tetragonal W₂NbVO₁₀ in P4mm, neutral O vacancy defect (next to 1 Nb), 28-site supercell | PBEsol+DMFT | maximum PM-phase persistent d-shell moment 1.505 μB | maximum instantaneous local moment of a d shell 2.013 μB
tetragonal RuBaP in P4/nmm | HISS | mean atomic volume 27.0 Å3/atom
LaYMn4Si4 in P4/mmm, Zn substituting for Mn, 1 in 12 | HSE | energy of substitution 0.22 eV
trigonal Hf₂ScBa₃O₉ in P-3m1, Nb incorporated on the Hf sublattice, 1 of 4 replaced | r²SCAN | lattice parameter a 5.883 Å | unit-cell parameter c 7.216 Å | average of the 6 shortest interatomic distances from the doping site 2.005 Å | relative variation of the volume per atom -1.372 %
trigonal Al₈YCa₃ in P3m1, Sn incorporated on the Al sublattice (site 3 of 4), 1 of 24 replaced | HSE | N(E) within ~0.4 eV of EF 0.440 states/eV per atom
rhombohedral Sn₃Au₂ in R-3c, (10-11) surface, 11.7 Å thick | r²SCAN | avg. NN distance rNN 2.729 Å | slab thickness between the outermost nuclei 9.414 Å | min. internuclear distance 2.704 Å
monoclinic Al₂VCl₈ in C2/c, neutral Al vacancy defect, 44-site supercell | LDA | total spin moment ms of the cell 9 μB | max. atomic spin moment ms 2.632 μB
rhombohedral YB in R-3m, Ga incorporated on the B sublattice, 1 of 14 replaced | HSE | energy of substitution 0.66 eV
cubic InCuPdRh in F-43m | LDA | E_form -0.31 eV per atom
rhombohedral ordered Al₀.₇₅Ga₀.₂₅Sb₀.₂₅As₀.₇₅ in R3m | LDA | directionally averaged hole effective mass (harmonic mean) 0.166 m_e | mixing energy relative to Al₃GaSb₄ and Al₃GaAs₄ in the P-43m structure 24.91 meV atom⁻¹
tetragonal AgRhTi₄ in P4/mmm | r²SCAN | E_form -0.35 eV per atom
monoclinic V₂Zn₂MgO₈ in C2/m | GGA-PBEsol | directionally averaged hole effective mass (harmonic mean) 1.439 m_e | Voigt–Reuss–Hill shear modulus 53.87 GPa | Young's modulus E in the Hill approximation 141.6 GPa | highest zone-center phonon frequency of the computed cell 849.1 1/cm | mixing energy relative to Mg₃V₂O₈ and Zn₃V₂O₈ in the R-3m structure -2.023 meV atom⁻¹ | isotropic Poisson ratio (VRH) 0.315
tetragonal InAg₅Ca in I-4m2 | r2SCAN+SOC | N(E) within ~0.4 eV of EF 0.365 states/eV per atom
hexagonal LaFI₂ in P6₃/mmc, atomically thin sheet, 1 layer thick | SevenNet-0+D3(BJ) (machine-learned potential) | E_form -2.61 eV per atom
tetragonal Au₅Pt₄ in I4/mmm, neutral Au vacancy defect (next to 6 Au and 6 Pt), 27-atom cell, Pt-rich growth conditions | PET-OMat-S (machine-learned potential) | defect formation energy 0.97 eV
trigonal ordered Cd₀.₁₂₅Zn₀.₈₇₅O in P3m1, neutral O self-interstitial, 48-site supercell | r2SCAN+D4 | theoretical largest gap near EF 0.743 eV | theoretical occupied-unoccupied gap 0.743 eV
tetragonal SiS2 in I-42d, Mn substituting for Si, 1 in 8 | SCAN (remark: doubtful: it includes the strain energy of another functional's geometry) | energy of substitution 1.58 eV
rhombohedral La₈SbAs₄S₃ in R-3m | MACE-MPA-0 (machine-learned potential) | elastic stiffness constant C44 51.69 GPa | highest zone-center phonon frequency of the computed cell 198.9 1/cm | mixing energy relative to La₈As₅S₃ and La₈Sb₅S₃ in the R-3m structure 11.10 meV atom⁻¹ | isotropic Poisson ratio (VRH) 0.257 | aggregate compressional wave velocity VP 4.489 km s⁻¹ | aggregate shear-wave velocity VS 2.567 km s⁻¹
monoclinic ZnBeS₂ in Cm, (010) surface, 7.2 Å thick | HSE | theoretical lowest direct band-gap energy E_dir 4.501 eV
cubic AgHf₂S₄ in Fd-3m | HSE | isotropic Poisson ratio (VRH) 0.380
hexagonal NiTiSc in P-62m, (10-10) surface, 9.1 Å thick | SevenNet-0 (machine-learned potential) | surface energy 1.81 J m⁻²
monoclinic SnPbSeTe in P2/m, neutral Te antisite on the Sn site, 32-atom supercell, elemental reference states | GGA-PBEsol (remark: doubtful) | defect formation energy 1.28 eV
stannite-type ZnCu₂SiTe₄, As incorporated on the Zn sublattice, 1 of 4 replaced | mBEEF (remark: doubtful: it includes the strain energy of another functional's geometry) | energy of substitution 2.35 eV
MnPd6Bi in P4/mmm | HSEsol | N(E) within ~0.4 eV of EF 0.428 states/eV per atom | degree of spin polarisation around EF -8.87 % | max. atomic spin moment ms 4.485 μB
cubic Ni₂As in Fm-3m, (111) surface, 6.2 Å thick | LDA | WF 4.60 eV
La2ScPt3Si4 in P-4m2, neutral La vacancy, 30-atom cell, from the pure elements | optB88-vdW (remark: doubtful: it includes the strain energy of another functional's geometry) | defect formation energy 4.65 eV
orthorhombic Al₂BaS₂Se₂ in Cccm | r²SCAN | directionally averaged hole effective mass (harmonic mean) 0.762 m_e | Voigt–Reuss–Hill shear modulus 19.59 GPa | Young's modulus E in the Hill approximation 49.20 GPa | isotropic Poisson ratio (VRH) 0.256 | aggregate compressional wave velocity VP 4.098 km s⁻¹ | aggregate shear-wave velocity VS 2.346 km s⁻¹
Th3P4-type La₃Se₄ | r²SCAN | N(E) within ~0.4 eV of EF 0.731 states/eV per atom
monoclinic Al₃In₃As₂Sb₄ in Cm, Te incorporated on the Sb sublattice (site 4 of 4), doped with 25% tellurium | r2SCAN+SOC | theoretical occupied-unoccupied gap 0.000 eV
MgLaPt4Al2 in R-3m, (11-20) surface, 10.7 Å film | r²SCAN | WF 4.14 eV
trigonal IrSF in P3m1, atomically thin sheet, 1 layer thick | rVV10 | cleaving energy 0.51 J m⁻²
monoclinic ordered In₀.₆₂₅Al₀.₃₇₅As in Pm, neutral As vacancy defect (site 8 of 8), 32-site supercell | r2SCAN+D3(BJ) (remark: doubtful: the moment doesn't fit the electron count, so bands are partly filled on this k-mesh) | total spin moment ms of the cell 0.889 μB | max. atomic spin moment ms 0.097 μB